First-principles data

When a Ga atom (bonded to 4 O; 3.24 Å from the defect) at interstitial H (charge -1; as H on metal; nearest metals Zn at 1.6 Å, Zn at 2.0 Å, Zn at 2.4 Å, Ga at 2.5 Å and Ga at 2.9 Å) in amorphous oxide of Ga and Zn in the atomic ratio 1:2 is calculated with r2SCAN (remark: such values missed their lab check; a learned potential made the glass; usually not the lowest form at this charge; includes a lasting rearrangement of the glass; the sign means little, as η is near 1), the quadrupole coupling C_Q of ⁷¹Ga is 12.9 MHz and the field-gradient asymmetry η is 0.90.
When HN(CH₃)₂* dissociating to N(CH₃)₂* + H* on Al/Cu-terminated θ-CuAl₂(101) is calculated with RPBE//rev-vdW-DF2, the activation barrier from the adsorbed reactant is 1.12 eV and the energy of the transition state relative to the gas-phase reactant is 0.66 eV.
When near-interface O interstitial in the o-Hf₀.₅Zr₀.₅O₂(100)/a-Al₂O₃ stack (0.6 Å into the orthorhombic Hf0.5Zr0.5O2 from interface 1, bonded to 1 Hf + 1 O + 1 Zr at charge 0, bonded to 2 Al + 1 Hf + 1 Zr at charge -2) is calculated with TASK (remark: one site in one model; shallow levels aren't counted; the defect moves or rebonds away from this site; its depth differs with its charge), the stable charge with the Fermi level at the VBM of orthorhombic Hf0.5Zr0.5O2 is 0.00 e and the stable charge with the Fermi level at the CBM of orthorhombic Hf0.5Zr0.5O2 is -2 e.
When an O atom (neighbours Ga at 1.80 Å (which has 4 O), Ga at 1.83 Å (4 O)) in amorphous Ga-Zn oxide (Ga:Zn = 2:1) (defect-free, quenched sample 6, 1 eV broadening, energy scale calibrated to ZnO's measured peak) is calculated with LAK with a full core hole on r²SCAN geometries (remark: not checked against measurements; a learned potential made the glass), the peak cross-section of the O K-edge absorption (1st of 2 peaks) is 1.20 Mb and the peak cross-section of the O K-edge absorption (2nd of 2 peaks) is 0.86 Mb.
When a Zn atom (bonded to 4 O; 3.56 Å from the defect) at an O vacancy (charge +2; the missing O was bonded to 2 In and 1 Ga; nearest metals In at 2.2 Å, Ga at 2.8 Å, In at 3.0 Å, Zn at 3.2 Å and Ga at 3.3 Å) in a-InGaZnO (In:Ga:Zn = 1:3:2) is calculated with HSE06 on r²SCAN geometries (remark: such values missed their lab check; a learned potential made the glass), the quadrupole coupling C_Q of ⁶⁷Zn is 22.7 MHz.
When the Si-O bond-breaking step in wet etching of borosilicate glass (cluster model Si(OH)₃-OB(OH)₃⁻) by aqueous H₂F₃⁻ (microsolvated by 3 extra waters, 1 mol/L etchant, associative route) is calculated with r²SCAN-D4/SMD//B3LYP-D4 (remark: this method missed its lab check; continuum solvation is poor at so high a charge), the Gibbs energy of the reactant complex relative to the separated reactants (25 °C) is -16.9 kJ/mol, the Gibbs energy of the first transition state relative to the separated reactants (Si-F forms, 25 °C) is 30.6 kJ/mol, the Gibbs energy of the first intermediate relative to the separated reactants (adduct, 25 °C) is 25.2 kJ/mol, the Gibbs energy of the second transition state relative to the separated reactants (H transfer, 25 °C) is 20.4 kJ/mol, the Gibbs energy of the second intermediate relative to the separated reactants (adduct, 25 °C) is 4.1 kJ/mol and the Gibbs energy of the third transition state relative to the separated reactants (Si-O breaks, 25 °C) is 7.9 kJ/mol.
We ran r²SCAN + harmonic transition-state theory on a regular Hf–O bond near the HfSiO₄/Si(001) interface (1.4 Å into the amorphous HfSiO4 from interface 1, the upper (001) face of Si against HfSiO4, total charge 0, reaction: Hf-O + H2 → Hf-H + H-O) (remark: one path at one site in one model; only H's modes are counted; no tunnelling; not checked against measurements) and found that its kinetic isotope effect on the forward rate, hydrogen over deuterium (at 125 °C) is 0.8, its kinetic isotope effect on the forward rate, hydrogen over deuterium (at 400 °C) is 1.3, its kinetic isotope effect on the reverse rate, hydrogen over deuterium (at 125 °C) is 1.2 and its kinetic isotope effect on the reverse rate, hydrogen over deuterium (at 400 °C) is 1.3.
We ran harmonic free energies on RPBE//rev-vdW-DF2 on an adlayer of NH₃ on Al-terminated D023-ZrAl₃(110) (1.47 nm² surface supercell) (remark: not checked against measurements; rough, and ignores reactions) and found that its equilibrium coverage (200 °C, under 10 Pa of NH3) is 0.0 per nm², its equilibrium coverage (300 °C, under 10 Pa of NH3) is 0.0 per nm² and its equilibrium coverage (400 °C, under 10 Pa of NH3) is 0.0 per nm².
We ran LC-ωPBE-D3(BJ)/SMD//B3LYP-D4 on the aqueous cleavage of the Ge-Ge bond of Ge(GeH3)(OH)F-GeH3 (a cluster model of germanium) by water (3 further explicit waters, in pure water, associative path) (remark: this method missed its lab check; the change with temperature is unreliable; ωB97M-V's barriers for Ge and SiGe are far above those from measured etch rates) and found that its log10 of the Eyring rate per bond in s⁻¹ (80 °C, in pure water) is -11.0 and its log10 of the Eyring rate per bond in s⁻¹ (160 °C, in pure water) is -8.3.
We ran PBEsol ΔSCF on r²SCAN+rVV10 geometries on a surface O atom (bonded to H and Si, and to In of the adsorbate; 3.4 Å below the adsorbate-free surface's top heavy atom) beside intact adsorbed InCl3 on trimethylsilylated α-cristobalite SiO₂(101) (2.4 OSiMe3/nm², 2.4 OH/nm²) (surface coverage 0.61 nm⁻²) (remark: its lab check passed, but had no case like this; one of several forms of this termination) and found that its core-level O 1s binding energy (from the vacuum level of the adsorbate-free surface, calibrated to one measured line) is 538.86 eV and its core-level O 1s binding-energy shift (relative to the substrate's own line) is 1.64 eV.
We ran HSE06 on near-interface O interstitial in the o-Hf₀.₅Zr₀.₅O₂(100)/a-SiO₂ stack (5.6 Å into the orthorhombic Hf0.5Zr0.5O2 from interface 2, bonded to 2 Hf + 1 O at charge 0, bonded to 2 Hf + 1 Zr at charge -2) (remark: one site in one model; this method missed its lab check; includes rebonding) and found that its mass-weighted displacement ΔQ between the charge states (0/-2) is 7.4 amu^½ Å.
When a titanium vacancy defect in anatase titanium dioxide (total spin moment of 1 μB in the -1 charge state and 0 μB in the -2 charge state, with a metastable structure in the -1 charge state) is calculated with DD-r²SCAN + one-dimensional multiphonon theory with HSE06 coupling (remark: one charge is never the lowest (negative U); the carrier changes its orbital on the way; such values missed their lab check badly, and real capture can be far faster), the direct multiphonon capture cross-section at 300 K (electron capture at charge -1) is 9.6e-15 cm².
We ran r²SCAN+rVV10 on a single Ag adatom on Mo(110) under 1.5% of biaxial tension (remark: not checked against measurements) and found that its hopping diffusion barrier in the easiest direction is 0.190 eV.
We ran HSE06 on an Al vacancy near the interface of pseudomorphic Al₀.₂₅Ga₀.₇₅N on GaN(0001) (6.1 Å inside Al₀.₂₅Ga₀.₇₅N, measured from interface 2 with the N-polar (0001̄) face of GaN, bonded to 4 N) (remark: one site in one model; this method missed its lab check) and found that its isotropic N-14 hyperfine coupling of the atom with the most spin (charge state -1) is 18.6 MHz.
When In on Sn's site next to In on Sn's site in rutile SnO2 in P42/mnm (in its lowest form at each charge) is calculated with HSEsol (remark: the supercell may bias an open shell's anisotropy; not checked against measurements), the lowest principal value of the elastic dipole (positive if it expands the crystal) (charge 0) is 3.2 eV, the middle principal value of the elastic dipole (positive if it expands the crystal) (charge 0) is 16.2 eV and the highest principal value of the elastic dipole (positive if it expands the crystal) (charge 0) is 22.8 eV.
We ran r²SCAN + T-matrix and Boltzmann transport on a substitutional antimony impurity at the gallium site in wurtzite gallium nitride (1×10²⁰ defects per cm³ in the +1 charge state, 1 unpaired spin each, without phonon-carrier scattering, isotropic average) (remark: this method missed its lab check on dopants that give free carriers; leaves out scattering by the defect's spin or reorientation) and found that its lattice thermal conductivity at 300 K (with only the defect's mass change) is 163 W/(m K).
When (Ta, Li) co-doped anatase TiO₂ (3 Ta_Ti + 1 Li_Ti in 16 f.u.) (lowest-energy ordering found, stress-free Pmm2 structure) is calculated with r²SCAN+rVV10 (remark: not checked against measurements), the mean bond length of Ti is 1.947 Å, the effective coordination number of Ti is 5.9, the mean bond length of Ta is 1.961 Å, the effective coordination number of Ta is 5.8, the mean bond length of Li is 2.037 Å and the effective coordination number of Li is 5.6.
When a Zn atom (bonded to 4 O and 1 H; to 4 O without the defect; 1.89 Å from the defect) at an O vacancy holding one H (charge -1; as H on metal; the missing O was bonded to 2 Ga and 2 Zn; nearest metals Ga at 1.6 Å, Zn at 1.7 Å, Zn at 2.0 Å, Ga at 2.5 Å and Zn at 3.4 Å) in amorphous InGaZnO₄ generated with a cooling rate of 3 K/ps is calculated with HSE06 on r²SCAN geometries (remark: such values missed their lab check; a learned potential made the glass; it may ionize in a larger cell; metals trap two of the electrons, and in HSE06 such forms are almost never as stable as charge +1), the quadrupole coupling C_Q of ⁶⁷Zn is -15.7 MHz.
We ran r²SCAN on HSE06 geometries on a substitutional tantalum impurity at the aluminum site in w-aluminum nitride (charge +1, spin 1/2, about Cs symmetry, nucleus: N with 3 Al at 1.89 to 1.90 Å and 1 Ta at 2.03 Å, 2.03 Å from the atom with the most spin) (remark: in a test radical the isotropic part was over 25% off the all-electron value) and found that its isotropic ¹⁴N hyperfine coupling a is 1.30 MHz and its axial ¹⁴N hyperfine coupling b (A∥ = a + 2b) is 2.66 MHz.
When an O atom (bonded to 3 Ga; 3.69 Å from the defect) at an O vacancy with two H 4.0 and 5.8 Å away (charge +2; as one H on metal and a hydroxyl; the missing O was bonded to 3 Ga; the metals nearest to the vacant site are Ga at 2.1 Å, Ga at 2.2 Å, Ga at 2.6 Å, Ga at 2.8 Å and Ga at 3.0 Å) in amorphous oxide of In and Ga in the atomic ratio 1:5 is calculated with LAK on r²SCAN geometries (remark: such values missed their lab check; a learned potential made the glass; includes a lasting rearrangement of the glass), the quadrupole coupling C_Q of ¹⁷O is 5.71 MHz.
We ran PBEsol on HSE06 geometries on a complex of a substitutional chlorine impurity at the carbon site and a substitutional titanium impurity at the silicon site in 4H-silicon carbide (4H polytype, charge +2, spin 1/2, on the quasi-cubic site of C and the quasi-cubic site of Si, about Cs symmetry, nucleus: Si with 4 C at 1.85 to 1.94 Å, 2.67 Å from the atom with the most spin, mean of 2 alike) and found that its net spin on the atom (in its Voronoi cell) is 0.023 electrons.
We ran HSE06 on a complex of a substitutional phosphorus impurity at the silicon site and a hafnium vacancy defect in zircon-type hafnium silicate (charge 0, spin 1/2, about C1 symmetry, nucleus: O with 1 Si at 1.70 Å and 1 Hf at 2.36 Å, with the most spin) (remark: this charge is never the stable one) and found that its net p spin on the atom (in its PAW sphere) is 0.699 electrons.
When SiH₂Cl₂ on the Si-terminated tetragonal WSi₂(112) surface at an initial Cl coverage of 8.0 atoms/nm² (1.24 nm² surface supercell) is calculated with optB88-vdW//rev-vdW-DF2 (remark: the same calculation in rev-vdW-DF2 missed its lab check on clean surfaces; the surface itself rearranges; the layer rearranges into a lower form than its reference; the layer has a lower arrangement that the search missed; may include a further rebuilding of the surface), the adsorption energy (negative if bound) is -0.45 eV and the change in adsorption energy from the clean surface (positive if weaker) is 0.00 eV.
When an N atom (in C8H20N2OTa; bonded to C and Ta; accepting an H bond from O) of the adsorbed product of the step O-Ta(NtBu)(NEt2)2* + H2O → O-Ta(NtBu)(NEt2)(OH)* + HNEt2 (earlier: Ta(NtBu)(NEt2)3 binds at O-H and loses NEt2 as HNEt2) on hydroxylated hexagonal La₂O₃(0001) with a surface OH concentration of 10.0 × 10¹⁴ cm⁻² (surface coverage 0.83 nm⁻²) is calculated with r²SCAN ΔSCF on r²SCAN+rVV10 geometries (remark: its lab check passed, but had no case like this; one of several forms of this termination; the surface is metastable, as it has a lower form; the product may have lower forms; a little less sure, as it converged slowly), the core-level N 1s binding energy (from the vacuum level of the adsorbate-free surface, calibrated to one measured line) is 399.86 eV.
We ran G0W0@ωB97X-D3(BJ)//ωB97X-D3(BJ) on gaseous SbCl3(PH3) (name: trichloro(phosphine)antimony) (remark: not checked against measurements) and found that its binding energy of occupied level 2 (counted from the highest, with levels of like energy grouped) is 10.9 eV, its binding energy of occupied level 3 (counted from the highest, with levels of like energy grouped) is 11.4 eV, its binding energy of occupied level 4 (counted from the highest, with levels of like energy grouped) is 11.6 eV, its binding energy of occupied level 5 (counted from the highest, with levels of like energy grouped) is 12.1 eV, its binding energy of occupied level 6 (counted from the highest, with levels of like energy grouped) is 13.1 eV and its binding energy of occupied level 7 (counted from the highest, with levels of like energy grouped) is 13.8 eV.
We ran r²SCAN+rVV10 on F-doped Ru(0001)/bilayer graphene coincidence interface (one solute atom per 0.82 nm², matched at 13:16 surface cells, rotated by 13.9°, graphene strained by -1% and -1%) (remark: not checked against measurements; an idealized interface, with no sites tried inside the graphene) and found that its segregation energy from a substitutional site in bulk Ru (negative if bound) (most stable site) is -3.42 eV.
We ran r2SCAN on an O atom (bonded to 3 Ga; 1.79 Å from the defect) at an O vacancy (charge 0; the missing O was bonded to 3 Ga; nearest metals Ga at 1.4 Å, Ga at 1.7 Å, Ga at 2.0 Å, Ga at 3.3 Å and Ga at 3.7 Å) in amorphous In-Ga-Zn oxide (In:Ga:Zn = 1:4:1) (remark: such values missed their lab check; a learned potential made the glass; includes a lasting rearrangement of the glass) and found that its quadrupole coupling C_Q of ¹⁷O is 6.09 MHz and its field-gradient asymmetry η is 0.71.
When the gas-phase ion-pair formation e⁻ + PdCp(OH) → PdCp⁺ + OH⁻ + e⁻ is calculated with CCSD(T)//ωB97X-D3(BJ) (remark: not checked against measurements; a ground state's spin is unsure), the thermochemical threshold energy at 0 K is 7.94 eV.
When the reaction SiBrI3* → SiBrI2* + I* on Si-terminated Mo5Si3(110) is calculated with optB88-vdW//rev-vdW-DF2 (remark: the same calculation in rev-vdW-DF2 missed its lab check; the barrier may be too low, as DFT didn't follow the whole path), the activation barrier from the adsorbed reactant is 0.28 eV and the energy of the transition state relative to the gas-phase reactant is -2.28 eV.
We ran HSE06 on F on O's site next to N on O's site in θ-Al2O3 in C2/m (charge -1, spin 1/2, on the O site with 3 Al at a mean 1.83 Å and the O site with 4 Al at a mean 1.93 Å, about C1 symmetry, nucleus: O with 3 Al at 1.77 to 1.79 Å, 1.77 Å from the atom with the most spin) (remark: this charge is never the stable one) and found that its isotropic ¹⁷O hyperfine coupling a is -163 MHz, its axial ¹⁷O hyperfine coupling b (A∥ = a + 2b) is -11.5 MHz, its quadrupole coupling eQVzz/h of ¹⁷O is 2.86 MHz, its field-gradient asymmetry η is 0.36, its net spin on the atom (in its Voronoi cell) is 0.087 electrons and its net s spin on the atom (in its PAW sphere) is 0.017 electrons.
We ran RPBE on rescaled r²SCAN geometries on a free-standing 0.42 nm thick (100) film of orthorhombic Cu₃Al in Pmmn, #59 (2-layer slab (a shorter than b), T = 300 K, transport along [001]) (remark: not checked against measurements) and found that its ballistic conductance per width is 6.03 G₀/nm, its ballistic conductance per cross-sectional area is 1.09 ×10¹⁵ S/m², its ratio to the bulk's ballistic conductance per area is 1.16 and its ratio to the bulk's conductivity (at the same constant relaxation time) is 1.11.
We ran r²SCAN+rVV10 on rev-vdW-DF2 geometries on an ordered monolayer of the thiol C4H10S (R-SH → RS* + H*, R = butyl, H* on a surface anion) on bare RuO2(110) (3.4 molecules per nm², 2 per cell) (remark: not checked against measurements; r2SCAN+rVV10's magnetism here may be an artefact; without spin, though the layer may be magnetic) and found that its reaction energy per molecule (from the uncoated surface and the gas, negative if favourable) is -2.51 eV.